Computed values

[B3LYP] In₆TeSe₂S₁₂ (I4/m, No. 87) (remark: doubtful: it includes the strain energy of another functional's geometry): energy of mixing from In2TeS4 and In2SeS4 in the I4/m structure = 3.484 meV/atom